RbCsBr2F2 (I4mm, No. 107), (100)-oriented surface, 10.4 Å thick by r2SCAN+D3(BJ) -> surface energy per unit area 0.35 J m-2
V-In compound V2In (I4/mmm, No. 139), (110)-oriented surface, 6.7 Å thick by DFT-r2SCAN -> surface energy per unit area 1.99 J m-2
In4AlP2As3 (P1) by WC -> theoretical widest band gap in the vicinity of the Fermi level 0.404 eV, theoretical energy gap between occupied and unoccupied states 0.404 eV
barium thioaluminate (I422, No. 97), (100)-oriented surface, 15.3 Å thick by MACE-MPA-0 (machine-learned potential) -> surface energy per unit area 0.25 J m-2
Ni-Ag-Cu compound Ni2AgCu5 (Pmm2, No. 25) by r2SCAN+rVV10 -> theoretical E_gap 0.00 eV
Ru2IrNiAl4 (R-3m), neutral Ir vacancy, 32-atom cell by mTASK -> near-Fermi-level density of states (DOS, window half-width ≈ 0.4 eV) 0.183 states/eV per atom
HgB2C8N8 (P-3m1, No. 164) by DFT (LDA) -> theoretical E_gap 4.30 eV
Au5SiSb (P4/mmm, No. 123), neutral Sb monovacancy, supercell size: 28 atoms by WC -> near-Fermi-level density of states (DOS, window half-width ≈ 0.4 eV) 0.309 states/eV per atom
C11b PdTi2, W replacing Pd, 1 out of 9 by HISS -> near-Fermi-level density of states (DOS, window half-width ≈ 0.4 eV) 0.497 states/eV per atom
ZrCu2In, (110) film, about 9 Å thick by DFT-PBEsol -> E_vac − E_F 4.53 eV
Zn2GaNO2 (Cmc21), (100) surface, 14.4 Å film by HISS -> theoretical minimum direct band gap 3.591 eV
Sr-La-Ni compound Sr3LaNi8 (R3m, No. 160) by SevenNet-0 (machine-learned potential) -> Voigt–Reuss–Hill shear modulus 21.92 GPa, modulus of elasticity (Hill average) 60.73 GPa, second-order elastic constant C11 123.3 GPa, second-order elastic constant C12 72.35 GPa, second-order elastic constant C13 67.60 GPa, second-order elastic constant C33 131.7 GPa
aluminum germanide (Al6Ge5) (R-3c, No. 167), Ag replacing Al, 1 out of 24 by MACE-MPA-0 (machine-learned potential) -> substitutional energy 0.31 eV
Zr-Ti-Ir-In compound Zr2TiIr2In3 (Amm2, No. 38), (010)-oriented surface, 12.9 Å thick by DFT-PBEsol -> surface energy per unit area 1.93 J m-2
Nb-Ir compound NbIr (P4/mmm, No. 123), Sc replacing Nb, 1 out of 16 by MACE-MPA-0 (machine-learned potential) -> substitutional energy -0.27 eV
Ba-La-Bi compound BaLaBi (I4/mmm, No. 139), (100)-oriented surface, 9.9 Å thick by MS-PBEl (remark: doubtful: it includes the strain energy of another functional's geometry) -> surface energy per unit area 0.54 J m-2
Ti2NbSi2C5 (P3m1, No. 156), B replacing C (next to 3 Si and 1 Ti), 1 out of 15 by MACE-MPA-0 (machine-learned potential) -> substitutional energy 1.36 eV
Zn3Cd3S4Te2 (Cm, No. 8), neutral Cd monovacancy (site 3 of 3), supercell size: 36 atoms by DFT-HSE06 -> theoretical widest band gap in the vicinity of the Fermi level 1.689 eV, theoretical energy gap between occupied and unoccupied states 0.000 eV
gadolinium nickel arsenide (GdNi4As2) (P42/mnm, No. 136), (100)-oriented surface, 3.6 Å thick by DFT-PBEsol -> near-Fermi-level density of states (DOS, window half-width ≈ 0.2 eV) 1.065 states/eV per atom, spin polarization around the Fermi energy -2.65 %, largest atomic spin magnetic moment 6.942 μB
Y6As2SbBi3 (P-1), Ca substituting for Y (next to 3 As and 3 Bi), 1 in 18 by PET-OMat-S (machine-learned potential) -> substitutional energy 0.56 eV
Zr-Fe-Rh-Ga compound ZrFeRhGa (F-43m, No. 216), (110)-oriented surface, 8.6 Å thick by DFT-r2SCAN -> magnetic moment per atom 0.37 μB per atom
scandium manganese germanide (ScMnGe) (Pnma, No. 62) by DFT-r2SCAN (remark: not the ground state) -> ρ_calc 5.422 g/cm³, mean distance to the closest neighbouring atom 2.654 Å, a-axis lattice constant 6.818 Å, lattice parameter b 3.902 Å, unit cell dimension c 7.945 Å, average distance from Ge to its 9 nearest neighbors 2.732 Å
vanadium tin platinum selenide (V2SnPt2Se10) (Cm, No. 8) by rVV10 -> average volume per atom 22.8 Å3/atom
ordered AlAs0.125Sb0.875 (P3m1, No. 156), P replacing Sb (site 2 of 7), 1 out of 21 by DD-r2SCANH -> theoretical widest band gap in the vicinity of the Fermi level 1.207 eV, theoretical energy gap between occupied and unoccupied states 1.207 eV
chalcopyrite copper gallium sulfide, Sc replacing Cu, 1 out of 10 by DFT-HSE06 (remark: doubtful: it includes the strain energy of another functional's geometry) -> substitutional energy 0.49 eV
Co-Ag-Cu compound Co3Ag3Cu (R3m, No. 160), (11-20)-oriented surface, 5.3 Å thick by PET-OMat-S (machine-learned potential) -> surface energy per unit area 1.18 J m-2
Ga2Al3BAs6 (Pm), Pb substituting for Ga (site 2 of 2), 1 in 4 by optB86b-vdW -> theoretical energy gap between occupied and unoccupied states 0.000 eV
NbMoCo2Si2 (Pmn21) by DFT-HSE06 -> formation enthalpy -0.47 eV/atom
sodium gold lead selenide (NaAuPbSe2) (P-1, No. 2), Sb replacing Pb, 1 out of 6 by DFT-r2SCAN -> a-axis lattice constant 4.889 Å, lattice parameter b 7.242 Å, unit cell dimension c 7.904 Å, ⟨d⟩ from the doped site to its 6 NNs 3.061 Å, relative change in volume per atom -0.821 %
niobium chromium ruthenium nitride (Nb2CrRuN2) (P4mm, No. 99) by DFT-r2SCAN -> average volume per atom 11.5 Å3/atom
V-Al-Fe compound VAl2Fe (Fmmm, No. 69) by DFT-PBEsol (remark: doubtful: the cell and its end members may not have kept one structure) -> VAl3–VFe3 mixing energy (I4/mmm endmembers as reference) 68.15 meV per atom
zirconium tantalum silicide (Zr3TaSi2) (Fmm2, No. 42), (110)-oriented surface, 11.3 Å thick by rMS-RPBEl -> near-Fermi-level density of states (DOS, window half-width ≈ 0.2 eV) 0.703 states/eV per atom